derived from r2SCAN and from AFQMC on cohesion (with the RPA's size correction) run on thortveitite-type YPS finished: cohesive energy by AFQMC per volume = 0.5336 eV/Å³
G0W0 from HSE06 with spin-orbit coupling run on half-Heusler RhThSb finished: inversion energy by G0W0 (negative if inverted) = 1.66 eV, margin of the class by G0W0 = 1.66 eV
DFT-r2SCAN run on SmAgF4 (space group P-6) (remark: 4f moments left out) finished: magnetic moment = 0.00 μB/atom
DFT-r2SCAN run on CsTb2CuSe4 (space group Cmcm) finished: shear modulus = 28 GPa, Young's modulus = 70 GPa
DFT-r2SCAN run on CuGeON (space group Pmc21, orthorhombic) finished: bulk modulus = 79 GPa
DFT-HSE06 run on Na2WO4 (space group Fd-3m) finished: calculated least direct gap = 6.76 eV
DFT-r2SCAN run on Y5Ir3 (space group P63/mcm), (0001) surface, another cut finished: work function = 2.90 eV
DFT-r2SCAN run on CuSmP2(103) (space group I4/mmm, tetragonal) finished: work function = 3.61 eV
DFT-r2SCAN run on SnEuI4 (space group P2/m, monoclinic) finished: formation energy = -1.20 eV/atom
r2SCAN+U run on pyrochlore In2Mn2O7 finished: largest atomic moment = 2.68 μB, magnetisation = 0.61 T, lead of parallel spins over the best other order = 13 meV per magnetic atom
DFT-r2SCAN run on IrSnO4 (space group Cmmm, orthorhombic) finished: density = 9.04 g/cm³, energy above competing phases = 94 meV/atom, cohesive energy = 4.94 eV/atom, states at Fermi level = 0.14 per eV per atom
DFT-r2SCAN run on Sr3SbN (space group P63/mmc, hexagonal) finished: volume = 28.7 Å³/atom